With DFT (r2SCAN), we obtain for AuIr2Lu2Mg3Y (space group Amm2) a mean Lu–neighbor distance (11 nearest neighbors) of 3.124 Å.